Computed values

We ran ωB97M-V/C-PCM//B3LYP-D4 on the hydrolysis of the Si–H bond of the silicon cluster model SiH(SiH<sub>3</sub>)<sub>2</sub>-H in water (1 further explicit water, in pure water, direct path with no adduct) (remark: this method missed its lab check) and found that its overall free-energy barrier ΔG‡ (25 °C, largest climb from the reactants or any earlier minimum) is 166.7 kJ mol⁻¹ and its log10 of the reaction rate per bond in 1/s from the Eyring equation for pure water at 25 °C is -16.4.